With r²SCAN, we obtain for orthorhombic InGe3N5 (space group Pca21, no. 29) an atomic volume of 13.1 Å3/atom.

With r2SCAN+U, we obtain for monoclinic Fe2(O2)(P2O7) (space group C2/c, no. 15) an E_f of -1.90 eV per atom.

With optB86b-vdW, we obtain for Zn6In3GaAl2S15 (space group P31m) an atomic volume of 20.4 Å3/atom.

With r2SCAN+U, we obtain for TiV2O4 (space group P63mc) a net magnetic moment μ of 0.00 μB/atom.